Simulation summary

* the reaction MoOF4* → MoOF3* + F* on Mo(110): r2SCAN+rVV10//rev-vdW-DF2 (remark: the same calculation in rev-vdW-DF2 missed its lab check; it probably has a faster way to split) transition-state energy relative to the adsorbed reactant 0.09 eV, transition-state level on the energy profile, with the gas-phase reactant as zero -4.10 eV
* decomposition of adsorbed CH3CC to adsorbed CH3C and adsorbed atomic carbon on the Ru(0001) surface: optB88-vdW//rev-vdW-DF2 (remark: the same calculation in rev-vdW-DF2 missed its lab check) transition-state energy relative to the adsorbed reactant 0.95 eV